Mn7FeNi8 (space group Fmmm), ε_[100] = +1%, uniaxial
functional: PET-OMat-S (machine-learned potential)
remark: doubtful
atomic volume: 12.3 A^3/atom